Computed values

Calculations on bis(ethylcyclopentadienyl)ruthenium adsorbed on a full inhibitor layer of 3-hexyne (bound by hexyne + H* → C6H11*; 3.1 per nm²), less one molecule per cell, on TiN(111), with a full layer of O in the places of the next N, and H on one O in three (1.62 nm² cell) with transition-state theory on optB88-vdW//r²SCAN+rVV10 (remark: not checked against measurements; with estimated vibrations) yield a log10 k_des (k_des in s⁻¹) for desorption of the intact molecule at 150 °C of 10.6, a log10 k_des (k_des in s⁻¹) for desorption of the intact molecule at 250 °C of 12.1 and a log10 k_des (k_des in s⁻¹) for desorption of the intact molecule at 350 °C of 13.1. With transition-state theory on r²SCAN+rVV10, we obtain for ZrCl4 adsorbed on a full inhibitor layer of aniline (bound by aniline → C6H6N* + ½ H2; 2.7 per nm²) on pristine W(110) (1.48 nm² cell, gas at 10 Pa) (remark: not checked against measurements; with estimated vibrations) a log₁₀ of the equilibrium fractional surface coverage of the undissociated molecule at 250 °C, reactions excluded of -6.8.